Relaxed structures from a DFT study of Sr on Hf's site next to interstitial H in HfZrO4 (Pc)

They can include metastable forms and reference structures, such as a clean host or a free molecule. Learned potentials proposed many of the starting structures, and made any amorphous part.

A periodic cell (HHf23O96SrZr24, charge -1), relaxed in HSE06:
145
Lattice="-5.2703 -10.0914 5.0721 -5.2277 5.0457 -10.1443 5.2845 -5.0457 -10.1443" pbc="T T T"
Zr -0.152 -1.16 -17.783
O -1.511 -5.024 -16.561
O -1.355 0.35 -16.504
O -0.761 -1.953 -16.076
Hf -2.446 -6.257 -15.192
Sr 0.091 -3.829 -15.177
Hf -2.407 -1.131 -15.246
O -3.861 -5.26 -13.954
O -3.807 -0.167 -13.951
O -1.185 0.195 -13.963
O -1.332 -5.012 -13.827
O -1.854 -2.216 -13.463
O -4.54 -7.931 -13.4
O -1.877 -7.329 -13.42
O -4.511 -2.876 -13.411
O 0.795 -2.839 -13.074
Zr -2.762 -8.934 -12.686
Zr -5.38 -6.225 -12.67
Zr -0.122 -6.236 -12.662
Zr -2.753 -3.9 -12.695
Zr -2.757 1.184 -12.68
Zr 2.493 -3.865 -12.631
Zr -0.142 -1.175 -12.646
O -3.967 -10.313 -11.397
O -1.332 -9.855 -11.408
O -3.991 -5.235 -11.403
O 1.248 -5.244 -11.363
O 3.897 -4.868 -11.41
O -1.37 -4.84 -11.358
O -4.009 -0.183 -11.434
O -1.389 0.185 -11.404
O -3.31 -7.917 -10.855
O -3.315 -2.867 -10.868
O -5.929 -2.183 -10.874
O -5.91 -7.182 -10.811
O -0.683 -7.217 -10.832
O -0.687 -2.16 -10.807
O -3.312 2.167 -10.841
O 1.999 -2.918 -10.701
Hf -5.06 -8.913 -10.152
Hf 0.239 -8.898 -10.151
Hf -2.437 -1.199 -10.158
Hf -5.072 1.174 -10.16
Hf -2.366 -11.111 -10.107
Hf -2.424 -6.216 -10.13
Hf 2.821 -6.211 -10.15
Hf -5.05 -3.867 -10.136
Hf 0.197 -3.87 -10.136
O -3.84 -0.196 -8.955
O -3.809 -10.254 -8.864
O -1.174 -9.87 -8.869
O -3.808 -5.225 -8.873
O 1.428 -5.238 -8.86
O -6.429 -4.867 -8.875
O -1.187 -4.856 -8.855
O 4.042 -4.843 -8.904
O -6.431 0.181 -8.891
O -1.198 0.172 -8.888
O -1.9 -12.259 -8.354
O 3.34 -7.238 -8.388
O -7.152 -2.212 -8.372
O -4.548 -7.92 -8.318
O 0.709 -7.915 -8.336
O -7.175 -7.208 -8.319
O -1.924 -7.205 -8.311
O -4.537 -2.881 -8.32
O 0.682 -2.872 -8.291
O -1.933 -2.156 -8.31
O -4.523 2.161 -8.302
Zr -2.771 1.099 -7.724
Zr -0.146 -11.286 -7.599
Zr -2.777 -8.887 -7.574
Zr 2.478 -8.92 -7.6
Zr -5.395 -6.227 -7.606
Zr -0.137 -6.219 -7.604
Zr -8.008 -3.873 -7.604
Zr -2.77 -3.857 -7.586
Zr 2.471 -3.84 -7.625
Zr -5.399 -1.183 -7.578
Zr -0.141 -1.178 -7.588
O -3.87 -0.313 -6.442
O -4.021 -10.28 -6.312
O 1.173 -10.27 -6.328
O -1.415 -9.911 -6.332
O -9.27 -5.252 -6.343
O -4.018 -5.248 -6.329
O 1.244 -5.22 -6.331
O -6.645 -4.871 -6.325
O -1.379 -4.852 -6.326
O -1.362 0.269 -6.326
O -0.705 -12.282 -5.788
O -3.336 -7.907 -5.771
O 1.93 -7.91 -5.788
O -5.957 -7.245 -5.797
O -0.708 -7.231 -5.797
O -8.598 -2.884 -5.8
O 1.915 -2.841 -5.781
O -5.946 -2.211 -5.774
O -0.705 -2.158 -5.786
O -3.112 2.204 -5.792
O -3.307 -2.917 -5.731
H -2.43 1.634 -5.415
Hf 0.187 -13.978 -5.086
Hf -2.443 -11.266 -5.05
Hf -5.07 -8.92 -5.065
Hf 0.176 -8.917 -5.074
Hf -7.687 -6.237 -5.064
Hf -2.434 -6.21 -5.07
Hf 0.188 -3.854 -5.067
Hf -2.463 -1.169 -5.071
Hf -5.07 -3.886 -5.049
O -3.838 -10.28 -3.797
O -1.214 -9.897 -3.804
O -3.818 -5.253 -3.799
O -9.08 -5.226 -3.827
O -6.442 -4.914 -3.8
O -1.193 -4.87 -3.812
O -1.188 0.198 -3.824
O -3.761 -0.264 -3.706
O -4.551 -7.934 -3.253
O -7.159 -7.25 -3.263
O -1.919 -7.223 -3.267
O 0.712 -2.863 -3.26
O -1.894 -2.2 -3.257
O -1.93 -12.224 -3.21
O -4.558 -2.906 -3.232
Zr -2.771 -8.915 -2.536
Zr -5.393 -6.247 -2.518
Zr -0.143 -6.231 -2.545
Zr -2.775 -3.868 -2.545
Zr -0.16 -1.173 -2.547
O -4.016 -10.276 -1.261
O -1.392 -9.889 -1.259
O -4.006 -5.235 -1.26
O -1.393 -4.855 -1.27
O -3.323 -7.902 -0.729
O -5.915 -7.169 -0.658
O -3.339 -2.859 -0.73
O -0.712 -2.175 -0.721
Hf -2.441 -11.264 0.002
Hf -5.04 -8.903 0.007
Hf -2.435 -6.217 0.002
O -3.826 -10.264 1.259
O -3.835 -5.234 1.267
O -4.551 -7.922 1.828

A periodic cell (HHf23O96SrZr24, charge -3), relaxed in HSE06:
145
Lattice="-5.2703 -10.0914 5.0721 -5.2277 5.0457 -10.1443 5.2845 -5.0457 -10.1443" pbc="T T T"
Zr -0.113 -1.194 -17.75
O -1.385 0.191 -16.474
O -1.359 -4.832 -16.419
O -0.668 -2.168 -15.908
Hf -2.399 -6.256 -15.216
Hf 0.204 -3.877 -15.207
Hf -2.42 -1.172 -15.216
O -1.178 0.185 -13.961
O -3.784 -5.247 -13.938
O -1.173 -4.855 -13.921
O -3.781 -0.183 -13.949
O -4.539 -7.938 -13.369
O -1.911 -7.219 -13.359
O -4.469 -2.867 -13.45
O 0.728 -2.883 -13.395
O -1.886 -2.18 -13.41
Zr -2.724 -8.942 -12.669
Zr -5.386 -6.229 -12.696
Zr -0.12 -6.231 -12.689
Zr -2.742 -3.877 -12.684
Zr 2.514 -3.867 -12.678
Zr -0.133 -1.188 -12.703
Zr -2.761 1.199 -12.667
O -4.038 -10.269 -11.409
O -1.437 -9.947 -11.385
O -4.004 -5.251 -11.412
O 1.25 -5.231 -11.405
O -1.366 -4.855 -11.4
O 3.878 -4.857 -11.397
O -3.956 -0.233 -11.391
O -1.376 0.157 -11.436
O -5.83 -2.307 -11.019
O -5.966 -7.222 -10.885
O -0.697 -7.218 -10.877
O -0.663 -2.178 -10.86
O -3.318 -7.913 -10.844
O -3.247 -2.91 -10.84
O 1.951 -2.879 -10.839
O -3.312 2.176 -10.839
Hf -5.08 -8.906 -10.164
Hf -2.423 -6.218 -10.151
Hf -5.037 -3.888 -10.164
Hf -2.475 -11.267 -10.128
Hf 0.172 -8.891 -10.125
Hf 2.835 -6.215 -10.111
Hf 0.205 -3.87 -10.145
Hf -2.424 -1.183 -10.146
Hf -5.068 1.14 -10.14
O -3.868 -10.276 -8.892
O -1.256 -9.873 -8.888
O -3.787 -5.238 -8.868
O 1.456 -5.189 -8.871
O -6.402 -4.913 -8.881
O 4.084 -4.851 -8.861
O -1.178 -4.849 -8.883
O -3.789 -0.18 -8.874
O -1.162 0.178 -8.906
O 1.279 -10.168 -8.771
O -6.382 0.255 -8.771
O -4.551 -7.917 -8.37
O -7.176 -7.233 -8.359
O -1.903 -7.212 -8.362
O -4.539 -2.859 -8.366
O -1.967 -12.211 -8.252
O 0.737 -7.826 -8.346
O 3.336 -7.194 -8.287
O 0.708 -2.864 -8.317
O -1.904 -2.167 -8.318
O -4.51 2.194 -8.314
O -7.126 -2.163 -7.902
Zr -2.776 -8.907 -7.655
Zr -0.163 -11.222 -7.604
Zr 2.488 -8.929 -7.609
Zr -5.393 -6.234 -7.601
Zr -0.145 -6.206 -7.601
Zr -8.048 -3.897 -7.645
Zr -2.785 -3.853 -7.6
Zr 2.485 -3.843 -7.589
Zr -0.147 -1.174 -7.601
Zr -2.768 1.177 -7.604
Zr -5.401 -1.18 -7.546
O -3.993 -10.309 -6.374
O -1.386 -9.893 -6.355
O 1.245 -10.289 -6.292
O -9.269 -5.24 -6.317
O -4.034 -5.229 -6.325
O 1.223 -5.219 -6.324
O -6.639 -4.859 -6.329
O -1.415 -4.857 -6.341
O -4 -0.175 -6.314
O -1.371 0.181 -6.349
O -3.331 -7.899 -5.916
O -6.01 -7.274 -5.879
O -0.691 -12.273 -5.761
O 1.933 -7.898 -5.803
O -0.698 -7.235 -5.819
O 1.924 -2.856 -5.769
O -3.321 -2.847 -5.809
O -0.697 -2.184 -5.779
O -3.362 2.185 -5.788
O -8.58 -2.901 -5.706
O -5.87 -2.125 -5.605
Hf -5.076 -8.94 -5.172
Hf 0.206 -13.966 -5.059
Hf -2.422 -11.277 -5.102
Hf 0.206 -8.904 -5.068
Hf -2.46 -6.233 -5.08
Hf -2.432 -1.16 -5.066
Hf -7.664 -6.213 -5.048
Hf -5.06 -3.889 -5.005
Hf 0.177 -3.872 -5.048
O -1.176 -9.939 -3.853
O -3.836 -10.283 -3.845
O -9.065 -5.243 -3.794
O -3.758 -5.203 -3.802
O -6.424 -4.895 -3.784
O -1.19 -4.9 -3.848
O -3.83 -0.179 -3.804
O -1.228 0.212 -3.805
O -4.514 -7.83 -3.609
O -1.942 -12.257 -3.266
O -1.88 -7.269 -3.34
O -1.926 -2.172 -3.259
O -7.132 -7.249 -3.222
O -4.529 -2.852 -3.241
O 0.661 -2.943 -3.199
Zr -2.832 -8.912 -2.629
Zr -0.149 -6.222 -2.531
Zr -2.765 -3.882 -2.485
Zr -0.182 -1.201 -2.507
Zr -5.309 -6.41 -2.377
O -3.99 -10.302 -1.266
O -1.429 -9.893 -1.307
O -3.862 -7.742 -1.328
O -4.164 -5.055 -1.326
O -1.268 -4.752 -1.333
O -3.326 -2.835 -0.676
O -6.063 -7.247 -0.562
O -0.698 -2.151 -0.638
Hf -2.465 -11.228 -0.006
Hf -4.958 -8.92 0.06
Sr -2.544 -6.378 0.057
H -2.961 -8.692 0.504
O -3.966 -10.479 1.313
O -4.614 -7.917 1.877

A periodic cell (HHf23O96SrZr24, charge -1), relaxed in DD-r2SCAN (20.5% exact exchange):
145
Lattice="-5.2573 -10.0683 5.0593 -5.2122 5.0342 -10.1186 5.2723 -5.0342 -10.1186" pbc="T T T"
Zr -0.147 -1.154 -17.74
O -1.5 -5.012 -16.522
O -1.341 0.356 -16.468
O -0.745 -1.934 -16.019
Hf -2.437 -6.24 -15.156
Hf -2.4 -1.125 -15.211
Sr 0.093 -3.82 -15.144
O -3.855 -5.256 -13.923
O -3.803 -0.175 -13.92
O -1.189 0.204 -13.933
O -1.332 -4.994 -13.799
O -4.534 -7.925 -13.358
O -1.878 -7.3 -13.376
O -4.505 -2.881 -13.369
O -1.855 -2.2 -13.422
O 0.779 -2.853 -13.023
Zr -2.75 -8.916 -12.657
Zr -2.743 -3.891 -12.665
Zr -2.746 1.179 -12.651
Zr -5.362 -6.211 -12.639
Zr -0.119 -6.219 -12.634
Zr 2.491 -3.861 -12.6
Zr -0.138 -1.171 -12.618
O -3.946 -10.292 -11.372
O -1.318 -9.831 -11.381
O -3.971 -5.227 -11.376
O 3.897 -4.856 -11.384
O -3.987 -0.187 -11.406
O -1.374 0.188 -11.379
O 1.256 -5.238 -11.336
O -1.357 -4.828 -11.334
O -3.296 -7.904 -10.815
O -5.888 -7.161 -10.77
O -0.676 -7.197 -10.793
O -3.301 -2.865 -10.828
O -5.908 -2.174 -10.835
O -0.68 -2.149 -10.767
O -3.297 2.156 -10.8
O 2.001 -2.918 -10.66
Hf -2.359 -11.084 -10.086
Hf -5.046 -8.895 -10.129
Hf 0.239 -8.881 -10.127
Hf -2.417 -6.201 -10.108
Hf 2.815 -6.197 -10.126
Hf -5.036 -3.862 -10.112
Hf 0.197 -3.863 -10.115
Hf -2.43 -1.193 -10.134
Hf -5.058 1.169 -10.135
O -1.179 -9.84 -8.851
O -3.804 -5.222 -8.856
O -6.419 -4.849 -8.858
O 4.025 -4.825 -8.888
O -3.837 -0.203 -8.933
O -6.423 0.189 -8.874
O -1.2 0.178 -8.873
O -3.808 -10.243 -8.847
O 1.418 -5.235 -8.845
O -1.191 -4.837 -8.84
O 3.323 -7.209 -8.354
O -1.905 -12.221 -8.325
O -4.543 -7.916 -8.287
O 0.7 -7.909 -8.305
O -7.164 -7.18 -8.288
O -1.926 -7.178 -8.281
O -4.532 -2.886 -8.289
O 0.672 -2.877 -8.262
O -7.139 -2.197 -8.344
O -1.935 -2.14 -8.28
O -4.52 2.145 -8.27
Zr -2.763 1.097 -7.702
Zr -0.143 -11.259 -7.583
Zr -2.767 -8.87 -7.558
Zr 2.473 -8.902 -7.584
Zr -5.378 -6.212 -7.59
Zr -0.135 -6.204 -7.589
Zr -7.984 -3.866 -7.587
Zr -2.76 -3.85 -7.571
Zr 2.465 -3.833 -7.612
Zr -5.384 -1.18 -7.562
Zr -0.139 -1.174 -7.572
O -3.852 -0.316 -6.425
O -4 -10.263 -6.299
O 1.178 -10.251 -6.313
O -1.401 -9.885 -6.318
O -9.235 -5.246 -6.329
O -3.998 -5.241 -6.316
O 1.249 -5.211 -6.319
O -6.618 -4.857 -6.311
O -1.366 -4.838 -6.313
O -1.348 0.269 -6.315
O -0.699 -12.251 -5.763
O 1.932 -7.897 -5.761
O -5.936 -7.225 -5.771
O -0.701 -7.211 -5.771
O -8.571 -2.883 -5.775
O 1.915 -2.84 -5.755
O -0.698 -2.15 -5.76
O -3.1 2.196 -5.768
O -3.321 -7.895 -5.745
O -3.293 -2.916 -5.705
O -5.926 -2.203 -5.748
H -2.428 1.628 -5.38
Hf 0.187 -13.949 -5.075
Hf -5.056 -8.903 -5.056
Hf 0.177 -8.899 -5.063
Hf -7.667 -6.221 -5.054
Hf -2.427 -6.195 -5.061
Hf 0.188 -3.848 -5.058
Hf -2.455 -1.168 -5.059
Hf -2.435 -11.239 -5.04
Hf -5.056 -3.88 -5.039
O -3.835 -10.264 -3.794
O -1.216 -9.868 -3.8
O -3.816 -5.25 -3.795
O -9.063 -5.222 -3.822
O -6.433 -4.895 -3.796
O -1.198 -4.852 -3.808
O -1.194 0.205 -3.82
O -3.757 -0.271 -3.703
O -1.921 -7.196 -3.251
O -1.933 -12.185 -3.192
O -4.547 -7.928 -3.236
O -7.149 -7.222 -3.244
O -4.553 -2.911 -3.215
O 0.702 -2.869 -3.242
O -1.895 -2.185 -3.239
Zr -2.762 -8.897 -2.533
Zr -5.378 -6.232 -2.514
Zr -0.141 -6.216 -2.541
Zr -2.767 -3.862 -2.542
Zr -0.157 -1.17 -2.543
O -3.996 -10.257 -1.261
O -1.381 -9.864 -1.258
O -3.988 -5.227 -1.259
O -1.381 -4.842 -1.269
O -3.312 -7.889 -0.717
O -3.325 -2.859 -0.715
O -0.705 -2.167 -0.706
O -5.897 -7.149 -0.644
Hf -2.436 -11.237 -0.001
Hf -5.027 -8.887 0.003
Hf -2.43 -6.201 -0.001
O -3.825 -10.249 1.25
O -3.834 -5.232 1.259
O -4.549 -7.916 1.832

A periodic cell (HHf23O96SrZr24, charge -3), relaxed in DD-r2SCAN (20.5% exact exchange):
145
Lattice="-5.2573 -10.0683 5.0593 -5.2122 5.0342 -10.1186 5.2723 -5.0342 -10.1186" pbc="T T T"
Zr -0.109 -1.19 -17.704
O -1.342 -4.814 -16.379
O -1.372 0.193 -16.431
O -0.66 -2.158 -15.851
Hf -2.391 -6.239 -15.182
Hf 0.206 -3.869 -15.168
Hf -2.414 -1.168 -15.177
O -3.781 -5.244 -13.908
O -1.177 -4.837 -13.891
O -3.779 -0.19 -13.917
O -1.183 0.192 -13.928
O -4.464 -2.872 -13.406
O -1.89 -2.165 -13.365
O -4.536 -7.934 -13.321
O -1.914 -7.19 -13.315
O 0.718 -2.89 -13.347
Zr -5.371 -6.215 -12.665
Zr -0.118 -6.216 -12.659
Zr -2.735 -3.871 -12.653
Zr -0.132 -1.185 -12.671
Zr -2.715 -8.922 -12.638
Zr 2.509 -3.86 -12.644
Zr -2.752 1.192 -12.635
O -4.018 -10.249 -11.379
O -1.423 -9.921 -11.356
O -3.985 -5.244 -11.383
O 1.256 -5.223 -11.375
O -1.353 -4.841 -11.371
O 3.878 -4.842 -11.366
O -3.938 -0.236 -11.363
O -1.366 0.158 -11.407
O -5.805 -2.297 -10.977
O -3.305 -7.9 -10.802
O -5.946 -7.203 -10.844
O -0.691 -7.197 -10.837
O -3.233 -2.91 -10.797
O 1.95 -2.878 -10.796
O -0.657 -2.169 -10.817
O -3.299 2.167 -10.798
Hf -2.468 -11.238 -10.102
Hf -5.066 -8.89 -10.139
Hf 0.171 -8.874 -10.099
Hf -2.416 -6.202 -10.126
Hf 2.827 -6.199 -10.085
Hf -5.024 -3.885 -10.138
Hf 0.204 -3.865 -10.119
Hf -2.419 -1.181 -10.119
Hf -5.053 1.135 -10.113
O -3.866 -10.261 -8.872
O -1.259 -9.845 -8.867
O 1.444 -5.187 -8.851
O -6.39 -4.897 -8.858
O -1.183 -4.831 -8.863
O -3.786 -0.188 -8.853
O -1.167 0.186 -8.885
O 1.269 -10.153 -8.753
O -3.783 -5.234 -8.848
O 4.064 -4.833 -8.84
O -6.371 0.26 -8.753
O -4.547 -7.911 -8.338
O 0.726 -7.822 -8.311
O -7.164 -7.207 -8.326
O -1.905 -7.186 -8.331
O 3.32 -7.168 -8.255
O -4.539 -2.864 -8.331
O 0.697 -2.87 -8.285
O -1.908 -2.15 -8.284
O -4.504 2.177 -8.279
O -1.973 -12.172 -8.216
O -7.127 -2.136 -7.855
Zr -0.163 -11.199 -7.585
Zr -2.768 -8.888 -7.635
Zr 2.482 -8.912 -7.592
Zr -5.376 -6.219 -7.581
Zr -0.144 -6.191 -7.582
Zr -8.023 -3.887 -7.621
Zr -2.776 -3.846 -7.58
Zr 2.479 -3.837 -7.571
Zr -0.144 -1.17 -7.582
Zr -2.757 1.172 -7.585
Zr -5.383 -1.174 -7.526
O -3.975 -10.29 -6.357
O 1.25 -10.271 -6.278
O -1.374 -9.866 -6.337
O -9.234 -5.233 -6.301
O -4.015 -5.221 -6.307
O 1.228 -5.211 -6.307
O -6.611 -4.842 -6.31
O -1.403 -4.842 -6.323
O -3.979 -0.178 -6.299
O -1.354 0.19 -6.329
O -3.319 -7.884 -5.891
O -5.993 -7.255 -5.854
O 1.931 -7.886 -5.776
O -0.693 -7.214 -5.789
O -3.308 -2.845 -5.779
O -0.692 -2.174 -5.751
O -3.347 2.175 -5.758
O -0.685 -12.24 -5.73
O -8.553 -2.903 -5.669
O 1.922 -2.855 -5.741
O -5.848 -2.115 -5.575
Hf -5.063 -8.922 -5.16
Hf -2.417 -11.249 -5.089
Hf 0.204 -8.888 -5.057
Hf -2.454 -6.218 -5.066
Hf -2.424 -1.155 -5.052
Hf 0.204 -13.938 -5.045
Hf -7.644 -6.197 -5.034
Hf -5.047 -3.882 -4.992
Hf 0.175 -3.866 -5.036
O -3.835 -10.269 -3.838
O -1.182 -9.908 -3.844
O -9.051 -5.241 -3.787
O -3.761 -5.204 -3.79
O -6.416 -4.875 -3.776
O -1.198 -4.879 -3.838
O -3.826 -0.185 -3.797
O -1.231 0.217 -3.797
O -4.509 -7.823 -3.596
O -1.882 -7.241 -3.32
O -1.947 -12.218 -3.246
O -7.118 -7.221 -3.202
O -4.524 -2.857 -3.222
O 0.652 -2.944 -3.182
O -1.93 -2.156 -3.239
Zr -2.825 -8.896 -2.624
Zr -0.15 -6.207 -2.525
Zr -2.759 -3.876 -2.479
Zr -0.179 -1.199 -2.499
Zr -5.291 -6.392 -2.371
O -3.972 -10.281 -1.263
O -1.419 -9.867 -1.3
O -3.856 -7.727 -1.323
O -4.147 -5.045 -1.318
O -1.26 -4.738 -1.328
O -3.316 -2.832 -0.66
O -0.693 -2.143 -0.622
O -6.042 -7.221 -0.537
Hf -2.459 -11.205 -0.004
Hf -4.949 -8.901 0.061
Sr -2.537 -6.365 0.055
H -2.957 -8.66 0.513
O -3.96 -10.458 1.303
O -4.616 -7.916 1.891

A periodic cell (HHf23O96SrZr24, charge -1), relaxed in r2SCAN:
145
Lattice="-5.2808 -10.1022 5.078 -5.2348 5.0511 -10.1561 5.2962 -5.0511 -10.1561" pbc="T T T"
Zr -0.147 -1.159 -17.809
O -1.508 -5.029 -16.58
O -1.348 0.361 -16.527
O -0.749 -1.942 -16.079
Hf -2.408 -1.128 -15.271
Hf -2.447 -6.262 -15.214
Sr 0.097 -3.834 -15.203
O -3.866 -5.277 -13.974
O -3.815 -0.178 -13.972
O -1.19 0.207 -13.986
O -1.333 -5.01 -13.85
O -1.865 -2.206 -13.474
O -4.558 -7.955 -13.407
O -1.89 -7.323 -13.424
O -4.528 -2.893 -13.419
O 0.78 -2.864 -13.07
Zr -2.762 -8.948 -12.707
Zr -5.384 -6.232 -12.688
Zr -0.118 -6.242 -12.682
Zr -2.754 -3.904 -12.714
Zr -0.139 -1.174 -12.666
Zr -2.758 1.183 -12.701
Zr 2.504 -3.873 -12.649
O -3.965 -10.329 -11.41
O -1.325 -9.86 -11.42
O 1.259 -5.256 -11.375
O -3.991 -5.245 -11.415
O 3.912 -4.871 -11.423
O -1.365 -4.843 -11.372
O -4.008 -0.188 -11.446
O -1.383 0.188 -11.419
O -3.311 -7.927 -10.853
O -3.316 -2.871 -10.867
O -5.934 -2.184 -10.873
O -5.914 -7.187 -10.806
O -0.678 -7.223 -10.829
O -0.683 -2.16 -10.805
O -3.311 2.165 -10.837
O 2.009 -2.924 -10.696
Hf -5.067 -8.925 -10.169
Hf 0.243 -8.91 -10.167
Hf 2.829 -6.217 -10.167
Hf -5.057 -3.874 -10.152
Hf 0.199 -3.876 -10.155
Hf -2.439 -1.198 -10.174
Hf -5.078 1.172 -10.177
Hf -2.368 -11.118 -10.125
Hf -2.426 -6.221 -10.148
O -3.851 -0.208 -8.967
O -3.821 -10.28 -8.879
O -1.18 -9.872 -8.884
O 1.428 -5.256 -8.878
O -3.816 -5.242 -8.888
O -6.443 -4.862 -8.89
O -1.191 -4.851 -8.872
O 4.047 -4.838 -8.921
O -6.447 0.193 -8.906
O -1.2 0.181 -8.906
O -1.917 -12.261 -8.356
O 3.334 -7.23 -8.386
O -7.175 -2.202 -8.375
O -4.567 -7.945 -8.318
O 0.699 -7.939 -8.336
O -7.2 -7.201 -8.318
O -1.938 -7.2 -8.312
O -4.556 -2.898 -8.32
O 0.671 -2.889 -8.293
O -1.947 -2.145 -8.311
O -4.543 2.149 -8.3
Zr -2.774 1.1 -7.736
Zr -0.143 -11.298 -7.614
Zr -2.778 -8.9 -7.588
Zr 2.485 -8.931 -7.615
Zr -5.401 -6.233 -7.621
Zr -0.134 -6.225 -7.62
Zr -8.018 -3.88 -7.618
Zr -2.771 -3.863 -7.601
Zr 2.477 -3.846 -7.644
Zr -5.406 -1.183 -7.593
Zr -0.138 -1.177 -7.603
O -3.869 -0.321 -6.447
O -4.02 -10.299 -6.318
O 1.18 -10.287 -6.333
O -1.41 -9.918 -6.337
O -9.279 -5.265 -6.35
O -4.018 -5.26 -6.336
O 1.253 -5.23 -6.34
O -6.649 -4.872 -6.331
O -1.374 -4.854 -6.333
O -1.357 0.273 -6.335
O -0.702 -12.296 -5.782
O -3.336 -7.919 -5.764
O 1.941 -7.921 -5.78
O -5.962 -7.253 -5.79
O -0.704 -7.238 -5.79
O -8.608 -2.891 -5.794
O 1.923 -2.846 -5.773
O -5.952 -2.212 -5.765
O -0.701 -2.159 -5.779
O -3.114 2.208 -5.789
O -3.306 -2.924 -5.722
H -2.431 1.635 -5.408
Hf 0.19 -13.996 -5.096
Hf -2.444 -11.277 -5.06
Hf -5.076 -8.933 -5.077
Hf 0.179 -8.929 -5.084
Hf -7.699 -6.242 -5.075
Hf -2.436 -6.215 -5.082
Hf -5.077 -3.893 -5.06
Hf 0.191 -3.861 -5.079
Hf -2.463 -1.17 -5.082
O -3.847 -10.302 -3.807
O -1.216 -9.899 -3.814
O -3.828 -5.271 -3.808
O -9.099 -5.243 -3.837
O -6.456 -4.909 -3.81
O -1.199 -4.865 -3.823
O -1.194 0.208 -3.834
O -3.769 -0.274 -3.718
O -7.184 -7.243 -3.256
O -1.934 -7.218 -3.263
O 0.701 -2.881 -3.255
O -1.944 -12.223 -3.203
O -4.571 -7.957 -3.249
O -4.578 -2.924 -3.227
O -1.908 -2.19 -3.25
Zr -0.141 -6.237 -2.554
Zr -2.779 -3.876 -2.554
Zr -0.157 -1.174 -2.556
Zr -2.773 -8.927 -2.545
Zr -5.4 -6.253 -2.525
O -4.017 -10.291 -1.262
O -1.39 -9.896 -1.259
O -4.007 -5.246 -1.26
O -1.39 -4.857 -1.271
O -3.327 -7.912 -0.718
O -3.34 -2.866 -0.715
O -0.708 -2.176 -0.706
O -5.923 -7.174 -0.644
Hf -2.445 -11.275 -0.003
Hf -5.048 -8.915 0.001
Hf -2.439 -6.222 -0.003
O -3.838 -10.286 1.255
O -3.847 -5.252 1.265
O -4.573 -7.945 1.84
